Simulation summary

* Ge2SiN4 (No. 11), +2% uniaxial deformation along [100]: DFT-PBEsol V/N 12 Å³/atom
* Sn2Ge2SeTe3 (No. 8): PW91 (remark: doubtful: the gap is so narrow that the bands may be inverted) direction-averaged hole mass mh (harmonic mean) 0.354 m₀
* TaVP2 (No. 5), (001) biaxial strain, ε∥ = +1%, ε⊥ = 0: DFT-r2SCAN mean NN distance 2.436 Å, minimum distance from Ta to its nearest neighbors 2.489 Å, d_max from Ta to its first coordination shell 2.551 Å
* rhombohedral GeTe, (0001) biaxial strain, ε∥ = -2.4%, ε⊥ = 0: MACE-MPA-0 (machine-learned potential) lowest zone-centre optic mode frequency (negative when imaginary) 115.3 cm-1
* K6FeSi2O8 (P-1): PBE+U largest on-site spin moment 3.710 μ_B
* Sn2S3Se, nanosheet, +6% uniaxial strain along the shortest lattice vector, other dimensions fixed: DFT-r2SCAN strain-induced change in total energy 28.54 meV/atom, in-plane uniaxial stress (+ tensile, − compressive) 3.547 N/m
* Co2NiSi6 (No. 139): DFT-PBE V/N 13 Å³/atom
* gamma-Li3VO4, -1.5% uniaxial deformation along [001]: DFT-r2SCAN d_max from O to its first coordination shell 1.927 Å, mean ε_trans 0.329 %
* NbCr2Si6 (No. 21), ε_biax = +2% in the (001) plane: PET-MAD-S 1.6 (machine-learned potential) V/N 13 Å³/atom
* CaS (No. 225), constrained to the CaSe lattice: DFT-PBE one-third of the trace of the high-frequency dielectric tensor 4.788, directionally averaged long-wavelength refractive index 2.188, birefringence Δn (ne − no) 0.000
* IrO2 (No. 136), under 2 GPa: DFT-PBEsol density of states within about 0.2 eV of the Fermi energy 0.471 states/eV per atom, direction-averaged Drude plasma frequency 3.950 eV, intraband plasma energy for polarisation parallel to the basal plane 4.254 eV, Drude ħω_p (c-axis component) 3.257 eV, orientationally averaged ρλ figure of merit 11.79 10⁻¹⁶ Ω m², ρλ perpendicular to the c-axis 10.57 10⁻¹⁶ Ω m²
* CdMgSSe (Pmm2): DFT-r2SCAN V/N 26 Å³/atom
* Mg5Zn2O7 (No. 12): MACE-MPA-0+D3(BJ) (machine-learned potential) (remark: without LO-TO splitting) highest Γ-point phonon frequency 573 cm-1
* PdNiSi2 (No. 4), -0.75% uniaxial deformation along [001]: DFT-PBEsol (remark: doubtful) uniaxial stress (+ tensile, − compressive) -0.483 GPa
* Fe3Ni2 (No. 123): WC density of states within about 0.2 eV of the Fermi energy 0.709 states/eV per atom, spin polarization around the Fermi energy -31.86 %, largest on-site spin moment 2.633 μ_B; vs expt.: Fe0.6Ni0.4 (alloy, Fm-3m): ordered moment 2.44 μB (polycrystal, for Fe, 298 K, disordered, neutron scattering)
* SnGeO4 (Pmn21), -3% biaxial strain in the (010) plane, other dimensions held: DFT-PBE calculated E_gap 1.5 eV